{"formula": "surface of dried amorphous SiO₂, with exposed Si atoms under strain and 1.4 free OH per square nanometre", "case": "C atom (bonded to 3 H and C; 2.2 Å above the adsorbate-free surface's top heavy atom) of intact adsorbed iPrOH, adsorption density 0.69 nm⁻²", "xc": "HSE06 ΔSCF on r2SCAN+rVV10 geometries", "remark": "its lab check passed, but had no case like this; one small patch, and a learned potential made the glass; the surface is metastable, as it has a lower form; at best metastable, as a reacted form is lower", "C 1s core ionization energy (relative to the vacuum level of the surface with no adsorbate, calibrated using one experimental peak) [eV]": 292.00}
{"formula": "pristine (0001) facet of β-phase Si₃N₄", "case": "C atom (in C3H8N; bonded to 2 H, N and C) of the adsorbed product of the step Hf(NEtMe)4 → Hf(NEtMe)3* + NEtMe*, adsorption density 0.67 nm⁻²", "xc": "r2SCAN ΔSCF on r2SCAN+rVV10 geometries", "remark": "its lab check passed, but had no case like this; the surface is metastable, as it has a lower form; the product may have lower forms", "C 1s core ionization energy (relative to the vacuum level of the surface with no adsorbate, calibrated using one experimental peak) [eV]": 290.84}
{"formula": "bare (0001)-oriented ruthenium surface", "case": "C atom (bonded to 2 H and 2 C) of intact adsorbed 3-hexyne, adsorption density 0.99 nm⁻²", "xc": "RPBE ΔSCF on r2SCAN+rVV10 geometries", "remark": "its lab check passed, but had no case like this", "C 1s BE (vs. EF, one-point calibration to experiment) [eV]": 284.65}
{"formula": "bare MgO (100) substrate", "case": "C atom (bonded to 3 H and C; one of 2 alike) of intact adsorbed acetylacetone (enol), adsorption density 0.71 nm⁻²", "xc": "PBEsol ΔSCF on r2SCAN+rVV10 geometries", "remark": "at best metastable, as a reacted form is lower", "C 1s core ionization energy (relative to the vacuum level of the surface with no adsorbate, calibrated using one experimental peak) [eV]": 290.40}